First-principles data

[PBEsol+D3] Ga2MgGeN4 (space group #25): formation energy per atom = -0.77 eV atom⁻¹
[DFT (PBE)] CoYSi (space group #62): formation energy per atom = -0.73 eV atom⁻¹
[DFT (PBE)] ordered Si0.5Sn0.5 (space group #221): formation energy per atom = 0.48 eV atom⁻¹
[SevenNet-l3i5 (machine-learned potential)] SnPb4Se5 (space group #139): formation energy per atom = -0.54 eV atom⁻¹
[DFT (PBEsol)] ZrAl2MgO6 (space group #51), Pmma order with 33% unlike pairs: formation energy per atom = -3.07 eV atom⁻¹
[DFT (PBE)] Li2SeO (space group #187): formation energy per atom = -0.94 eV atom⁻¹
[DFT (PBE)] Zr3C2 (space group #194): formation energy per atom = -0.78 eV atom⁻¹
[DFT (r2SCAN)] Hf4CN3 (space group #12), started as C2/m (form 2): formation energy per atom = -1.84 eV atom⁻¹
[DFT (PBEsol)] HfGe3Si2N8 (space group #6) (remark: doubtful: it includes the strain energy of another functional's geometry): formation energy per atom = -0.62 eV atom⁻¹
[DFT (PBEsol)] In3As2Sb (space group I-4m2): formation energy per atom = -0.14 eV atom⁻¹
[PET-OMAD-S (machine-learned potential)] Ga6N5P (space group #156): formation energy per atom = -0.45 eV atom⁻¹
[DFT (r2SCAN)] Ti2ScKO6 (space group #25): formation energy per atom = -3.27 eV atom⁻¹